{"compound": "triclinic Zn3Si4O12H2", "space_group": "P-1, #2", "method": "r2SCAN+rVV10", "calculated energy band gap of an isolated layer [eV]": 4.59}
{"compound": "orthorhombic BeCdSe2", "space_group": "Pna21, #33", "system": "bromine-on-selenium substitution (BrSe), 4a site (0.05, 0.6, 0.66), most favorable growth conditions for the defect", "method": "r2SCAN with HSE06 band edges", "remark": "further charges may be stable", "formation energy (charge +1, Fermi level at VBM) [eV]": -0.96, "formation energy (charge -1, Fermi level at VBM) [eV]": 4.35}